reaction Ru(cymene)(tmm)* → Ru(tmm)* + cymene* on Ru(0001) precovered with 1.9 tmm per nm², 1.59 nm² cell, cymene: p-cymene, tmm: trimethylenemethane by RPBE//rev-vdW-DF2 (remark: DFT didn't follow the whole path) → ETS − E(gas-phase reactant) 2.56 eV